First-principles data

Q: What does r²SCAN ΔSCF give for a complex of Hf-site Ti and interstitial F in monoclinic hafnium dioxide (charge -1, atom: Ti with 7 O at 1.86 to 2.49 Å, part of the defect) (remark: such values missed their lab check, which had only other elements)?
A: The core-level Ti 2p binding-energy shift (relative to Ti on Hf's site at charge 0) is -0.33 eV, the initial-state part of the Ti 2p shift (relative to Ti on Hf's site at charge 0) is -0.37 eV and the final-state (screening) part of the Ti 2p shift (relative to Ti on Hf's site at charge 0) is 0.04 eV.

Task: estimate the r²SCAN ΔSCF result for a Ti atom (bonded to 1 O at 1.92 Å and 4 N at 1.99 to 2.33 Å; 2.3 Å from the defect's centre; 0.3 Å outside the electrode's outer plane) at an N vacancy (in the electrode's outer plane) in a stack of TiN(001)/a-SiO<sub>2</sub>/TiN(001) (+1.7 O/nm²) (remark: atoms' shifts narrowly missed their lab check; one small model of the interface).
Answer: core-level Ti 2p binding-energy shift (relative to the same atom without the defect) -0.25 eV

Q: What does HSE06 ΔSCF on r²SCAN geometries give for Sc on Hf's site next to Ti on Hf's site in HfZrO4 in Pc (polar orthorhombic phase, Hf and Zr in alternate (001) planes, charge -1, atom: Ti with 7 O at 1.83 to 2.44 Å, part of the defect) (remark: such values missed their lab check, which had only other elements)?
A: The core-level Ti 2p binding-energy shift (relative to Ti on Hf's site at charge 0) is -0.28 eV.

Task: estimate the LAK ΔSCF on r²SCAN geometries result for a Ti atom (bonded to 2 O at 1.92 to 2.06 Å, 4 N at 2.01 to 2.64 Å and 1 C at 2.08 Å; bonded to the added C; 0.4 Å outside the electrode's outer plane) at C on N's site (in the electrode's outer plane) in a stack of monoclinic ZrO<sub>2</sub>(010) slab contacted on both sides by TiN(001), with a surplus of 5.5 O atoms nm⁻² (remark: atoms' shifts narrowly missed their lab check; one small model of the interface).
Answer: core-level Ti 2p binding-energy shift (relative to the same atom without the defect) -0.18 eV

Q: What does LAK ΔSCF on r²SCAN geometries give for a Ti atom (bonded to 4 O at 1.75 to 2.37 Å and 3 N at 2.13 to 2.39 Å; bonded to the added N; 0.9 Å outside the electrode's outer plane) at interstitial N (in the electrode's outer plane) in a stack of monoclinic HfO<sub>2</sub>(010) slab contacted on both sides by TiN(001), with a surplus of 7.5 O atoms nm⁻² (remark: atoms' shifts narrowly missed their lab check; one small model of the interface; includes a wider rearrangement of the stack)?
A: The core-level Ti 2p binding-energy shift (relative to the same atom without the defect) is -0.03 eV.

Q: What does PBEsol ΔSCF on r²SCAN geometries give for a complex of Zr-site Ga and Zr-site Ti in m-zirconium oxide (charge -1, atom: Ti with 7 O at 1.88 to 2.40 Å, part of the defect) (remark: such values missed their lab check, which had only other elements)?
A: The core-level Ti 2p binding-energy shift (relative to Ti on Zr's site at charge 0) is -0.29 eV.

Task: estimate the PBEsol ΔSCF on r²SCAN geometries result for a Ti atom (bonded to 4 N at 2.08 to 2.12 Å and 2 O at 2.17 to 2.41 Å; bonded to the added N; in the electrode's outer plane that the polarization points away from) at N on O's site (1.3 Å outside the electrode's outer plane that the polarization points away from) in a stack of TiN(111)/o-Hf<sub>0.5</sub>Zr<sub>0.5</sub>O<sub>2</sub>/TiN(111) heterostructure with extra O at an areal density of 5.6 nm⁻² (remark: atoms' shifts narrowly missed their lab check; one small model of the interface; the oxide has a head-to-head domain wall).
Answer: core-level Ti 2p binding-energy shift (relative to the same atom without the defect) 0.00 eV, initial-state part of the Ti 2p shift (relative to the same atom without the defect) -0.05 eV and final-state (screening) part of the Ti 2p shift (relative to the same atom without the defect) 0.05 eV

Task: estimate the PBEsol ΔSCF on r²SCAN geometries result for a complex of a Si-on-N antisite defect and Si-site Ti in beta-trisilicon tetranitride (charge +1, on the N site with 3 Si at 1.73 Å, atom: Ti with 4 N at 1.86 to 2.50 Å and 1 Si at 2.43 Å, part of the defect) (remark: such values missed their lab check, which had only other elements; less sure, as charge may have moved towards the hole).
Answer: core-level Ti 2p binding-energy shift (relative to Ti on Si's site at charge 0) -0.23 eV